DFT (PBE) run on Fe3Pt2Ni in No. 12 finished: E_form = -0.08 eV/atom
DFT (PBE) run on Nb3Ta in No. 225, (110)-oriented surface, t_film = 11.7 Å finished: average nearest-neighbor distance = 2.798 Å, film thickness measured between the outermost atomic centers = 9.186 Å, shortest interatomic distance d_min = 2.772 Å